Q: What does PBEsol give for La$_{2}$Cu$_{3}$Ga$_{6}$ in P-62m?
A: The compression modulus is 87 GPa.

Task: estimate the MACE-MPA-0 (machine-learned potential) result for Sc$_{3}$RuCoAl$_{4}$ in P-6.
Answer: compression modulus 108 GPa

Q: What does PBEsol give for Y$_{3}$PtPd$_{2}$In$_{3}$ in P-62m?
A: The compression modulus is 97 GPa.

Task: estimate the PET-OMat-S (machine-learned potential) result for ordered Ga$_{0.25}$Al$_{0.75}$As$_{0.25}$P$_{0.25}$Sb$_{0.5}$ in Cm.
Answer: compression modulus 57 GPa

Q: What does rVV10 give for SrGe$_{2}$P$_{2}$ in R-3m?
A: The compression modulus is 46 GPa.

Q: What does PBEsol give for CuK4RbSb2 in R-3m, No. 166?
A: The compression modulus is 17 GPa.

Task: estimate the PBEsol result for Y$_{2}$Pt$_{6}$Si in C2/m.
Answer: compression modulus 186 GPa

Q: What does PBEsol give for Ba$_{2}$La$_{4}$Sb$_{3}$O$_{2}$ in I4/mmm?
A: The compression modulus is 55 GPa.

Task: estimate the r²SCAN result for Ba$_{3}$Hf$_{3}$As$_{5}$P in Cm.
Answer: compression modulus 70 GPa

Task: estimate the PBEsol result for Ti$_{3}$Rh$_{6}$Sn$_{2}$Ge in Immm.
Answer: compression modulus 209 GPa

Q: What does PET-OMat-S (machine-learned potential) give for HfPd$_{5}$In$_{4}$ in P4/mmm?
A: The compression modulus is 105 GPa.

Q: What does rVV10 give for SnBiSe in P3m1?
A: The compression modulus is 34 GPa.

Task: estimate the MACE-MPA-0 (machine-learned potential) result for Ta$_{2}$TiNb$_{3}$Mo$_{10}$ in Amm2.
Answer: compression modulus 267 GPa

Q: What does MACE-MPA-0 (machine-learned potential) give for Ta3Nb2Fe in Cmmm?
A: The compression modulus is 210 GPa.

Task: estimate the SevenNet-l3i5 (machine-learned potential) result for BaSrW2O8 in I-4m2.
Answer: compression modulus 51 GPa

Q: What does PBEsol give for Hf4TiN5 in I4/m?
A: The compression modulus is 281 GPa.

Task: estimate the r²SCAN result for HfBi$_{3}$ in Cmcm.
Answer: compression modulus 62 GPa

Q: What does SevenNet-0 (machine-learned potential) give for Sr$_{2}$Ca$_{3}$Bi$_{2}$O$_{2}$ in P-4m2?
A: The compression modulus is 44 GPa.

Q: What does PBEsol+D3 give for ordered MgSe$_{0.5}$Te$_{0.5}$ in I-42d?
A: The compression modulus is 43 GPa.

Task: estimate the EAM (force field) result for CoPtCu$_{12}$ in R-3 (remark: not the ground state).
Answer: compression modulus 114 GPa

Task: estimate the PBEsol result for ordered Cs$_{0.5}$Rb$_{1.5}$CdSn in Pm.
Answer: compression modulus 13 GPa

Task: estimate the r²SCAN result for ZrTiNi2Ge2 in P-4m2.
Answer: compression modulus 153 GPa

Task: estimate the r²SCAN result for FeRu3P4 in C2.
Answer: compression modulus 201 GPa

Task: estimate the PET-OMat-S (machine-learned potential) result for CuAg$_{3}$Cd$_{2}$Si$_{2}$Te$_{8}$ in C2.
Answer: compression modulus 41 GPa

Q: What does EAM (force field) give for Ta$_{2}$W$_{3}$ in P4/mmm?
A: The compression modulus is 255 GPa.

Task: estimate the PBEsol+SOC result for ordered Cs$_{0.5}$Li$_{0.5}$I in P4/nmm.
Answer: compression modulus 12 GPa

Task: estimate the r²SCAN result for NbFeP in Pnma.
Answer: compression modulus 265 GPa

Q: What does PET-OMAD-S (machine-learned potential) give for Ga4Al3InAs4Sb4 in Cm?
A: The compression modulus is 49 GPa.

Q: What does PET-OMat-S (machine-learned potential) give for CoCu$_{2}$Al$_{3}$ in P3m1?
A: The compression modulus is 117 GPa.

Task: estimate the PBEsol result for Rh$_{2}$PdAl$_{3}$ in P4/mmm.
Answer: compression modulus 196 GPa

Q: What does PET-OMat-S (machine-learned potential) give for ordered FeCu$_{2}$Al$_{2.5}$In$_{1.5}$ in C2?
A: The compression modulus is 96 GPa.

Task: estimate the PBEsol result for Cr4SnS8 in F-43m.
Answer: compression modulus 62 GPa